First-principles data

Compound  Space group  Functional  Result
SmPO4  P21/c  DFT (r2SCAN)  44 component of the elastic stiffness tensor in Voigt notation 62.6 GPa; 55 component of the elastic stiffness tensor in Voigt notation 57.5 GPa; 66 component of the elastic stiffness tensor in Voigt notation 58.2 GPa; 15 component of the elastic stiffness tensor in Voigt notation 1.4 GPa; 25 component of the elastic stiffness tensor in Voigt notation -19.5 GPa; 35 component of the elastic stiffness tensor in Voigt notation -15.2 GPa
Si6Tc7U4  Im-3m, no. 229  DFT (r2SCAN)  ε″ (interband, 0.5 eV) 26; ε″ (interband, 0.75 eV) 33; ε″ (interband, 1 eV) 46; ε″ (interband, 1.25 eV) 50; ε″ (interband, 1.5 eV) 39; ε″ (interband, 2 eV) 34